- orthorhombic NiSbO2 in C2221: DFT-PBEsol lattice constant a 5.152 Å, lattice constant b 8.438 Å, lattice constant c 4.896 Å, density 6.630 g/cm³, mean distance to the nearest neighbour 2.009 Å, shortest distance between two atoms 1.992 Å